Calculated properties

When thermal ALD of ScSi on Sc/Si-terminated ScSi(010) (axes c < a < b) from ScCp2Cl, then SiCl4, then H2 (doses: 10 Pa for 2 s then 100 Pa for 10 s then 100 Pa for 10 s, with 5 s purges) is calculated with a mean-field microkinetic model on RPBE//rev-vdW-DF2 (worse than guessing on published processes) (remark: this model missed its lab check; the model has no silicide that is richer in Si; the model has no sink for the precursor's carbon, so any that stays limits growth; some by-products' volatility is assumed; saturation is unsure, as dense layers rebuild the surface; no growth of ScSi, with solid ScCl3 favoured; that may be false, as this functional puts deposition too far uphill), the net Sc deposition per ALD cycle at 100 °C is 0.00 atoms/nm² and the net Sc deposition per ALD cycle at 200 °C is 0.00 atoms/nm².